First-principles data

Calculations on the band of the Si-O stretch of OH bonded to Si (mixed with the motion of the slab's own bonds; bend of OH bonded to Si; 5 modes per cell) at the reacting site before the step O-Hf(C5H5)(OH)2* + H2O → O-Hf(OH)3* + CpH (earlier: HfCp(NMe2)3 binds at O-H and loses NMe2 as HNMe2, then H2O replaces the grafted group's NMe2 with OH, releasing HNMe2 (twice)) on α-cristobalite SiO2(101) with 4.9 single silanols per nm² (1.6 nm² cell) with PBEsol yield an average length of the bonds undergoing the stretching vibration of 1.634 Å.